DFT results

* Sc5MoTcC7 (space group Amm2): DFT-r2SCAN density 4.78 g cm⁻³, ΔE vs. competing phases 178 meV per atom, cohesive energy 6.50 eV/atom, density of states at the Fermi energy 0.24 per eV per atom
* HfTaNbON$_{4}$ (space group Cmc2$_{1}$): DFT-r2SCAN density 8.26 g cm⁻³, ΔE vs. competing phases 14 meV per atom, cohesive energy 7.10 eV/atom